Calculated properties

* Ga<sub>4</sub>Al<sub>2</sub>AsSb<sub>5</sub> [P1, #1], indium incorporated on the gallium sublattice (InGa) (next to 4 Sb), substitution level 1/12: DFT (LDA) substitutional energy 0.21 eV
* Ba<sub>4</sub>ZnCdAs<sub>2</sub>Sb<sub>2</sub> [Cm, #8]: PET-OMat-S (machine-learned potential) transverse sound velocity v<sub>t</sub> of the polycrystalline aggregate 1.827 km s⁻¹, elastic Debye temperature θ<sub>D</sub> 184.4 K
* K2CuIrH6 [P-3m1], (11-20) surface, 11.3 Å film: DFT (LDA) surface energy σ 0.41 J/m^2
* Cs<sub>3</sub>ClBr<sub>2</sub> [P-3m1, #164]: vdW-DF3-opt2 (remark: doubtful: it includes the strain energy of another functional's geometry) heat of formation -2.07 eV atom⁻¹
* CaIr<sub>2</sub>Sn<sub>2</sub>(110) slab [P4/nmm, #129], 4.4-Å-thick slab: SCAN+rVV10 (remark: doubtful) D(E) averaged from about 0.2 eV below to about 0.2 eV above E<sub>F</sub> 0.494 states/eV per atom
* Nb2CP [P63/mmc], neutral C vacancy, 32-atom cell, from the pure elements: rSCAN (remark: doubtful: it includes the strain energy of another functional's geometry) E<sub>form</sub> 1.46 eV
* Pb<sub>4</sub>SeTe<sub>3</sub> [C2/m, #12], neutral vacancy on the selenium sublattice (VSe), vs. pure elements, 48 atoms/cell: DFT (r2SCAN) E<sub>form</sub> 2.60 eV
* In<sub>3</sub>Al<sub>2</sub>AsSb<sub>4</sub> [C2, #5]: PET-OMAD-S+D3(BJ) (machine-learned potential) B<sub>0</sub> 52 GPa
* Ti<sub>3</sub>Ru(110) slab [P4/mmm, #123], 6.4-Å-thick slab: DFT (r2SCAN) D(E) averaged from about 0.2 eV below to about 0.2 eV above E<sub>F</sub> 1.032 states/eV per atom
* Hf<sub>2</sub>PSe<sub>2</sub> [C2/m, #12]: rev-vdW-DF2 D(E) averaged from about 0.4 eV below to about 0.4 eV above E<sub>F</sub> 0.283 states/eV per atom
* W<sub>3</sub>MoC<sub>2</sub> [P2/m, #10], neutral interstitial hydrogen (H<sub>i</sub>), 36 atoms per supercell: DFT (PBEsol) D(E) averaged from about 0.4 eV below to about 0.4 eV above E<sub>F</sub> 0.501 states/eV per atom
* Y<sub>6</sub>RuIn<sub>2</sub> [P31m, #157], tin incorporated on the indium sublattice (SnIn), substitution level 1/6: HISS (remark: doubtful: the cells may differ in a second way, such as a distortion that only some of them made, so their differences needn't come from the stated change) D(E) averaged from about 0.4 eV below to about 0.4 eV above E<sub>F</sub> 0.727 states/eV per atom
* Pd<sub>2</sub>Sb [Cc, #9], arsenic incorporated on the antimony sublattice (AsSb) (9-fold site), substitution level 1/12: DFT (PBEsol) substitutional energy 0.24 eV
* NbSeI [F-43m, #216]: hybrid DFT (HSE06) (remark: doubtful: it includes the strain energy of another functional's geometry) heat of formation -0.90 eV atom⁻¹
* Hg<sub>2</sub>GeSiAs<sub>4</sub> [I-4, #82], gold incorporated on the mercury sublattice (AuHg) (site 1 of 2), substitution level 1/8: hybrid DFT (HSE06) (remark: doubtful: it includes the strain energy of another functional's geometry) substitutional energy 0.60 eV
* Sc2W2C3 [P-1], Mo substituting for W, 1 in 10: hybrid DFT (HSE06) D(E) averaged from about 0.4 eV below to about 0.4 eV above E<sub>F</sub> 0.254 states/eV per atom